{"formula": "the reaction cyclo[C(C(C)(CH2))CCC(CH3)(O)CHCH]* → cyclo[C(C(C)(CH))CCC(CH3)(O)CHCH]* + H* on Ru(10-11)", "xc": "harmonic transition-state theory on RPBE//rev-vdW-DF2", "decadic logarithm of the forward rate coefficient in s⁻¹ at 200 °C": 5.6, "decadic logarithm of the forward rate coefficient in s⁻¹ at 300 °C": 6.9, "decadic logarithm of the forward rate coefficient in s⁻¹ at 400 °C": 7.9, "log₁₀(k_−1/s⁻¹), reverse step, per site with θ = 1 for each reacting adsorbate, T = 300 °C": 7.4}